{"formula": "tetragonal P42/nmc phase of ZrO₂ with Y on 6.25% of the cation sublattice, 1.56% of O sites vacant for charge compensation and a further 3.12% vacant without compensation", "case": "unstressed, disorder represented by a single Zr₃₀Y₂O₆₁ quasirandom cell", "xc": "HSE06 on r²SCAN+rVV10 geometries", "remark": "the same calculation in r2SCAN+rVV10 missed its lab check", "energy relative to the polar o-phase (Pca2_1) [meV per formula unit]": -8.5}
{"formula": "antipolar Pbca polymorph of HfO₂ containing 12.5% scandium in its cation sublattice and 6.25% fluorine in its anion sublattice", "case": "unstressed, disorder represented by a single Hf₂₈Sc₄O₆₀F₄ quasirandom cell", "xc": "r2SCAN meta-GGA", "remark": "not checked against measurements", "energy relative to the polar o-phase (Pca2_1) [meV per formula unit]": -12.1}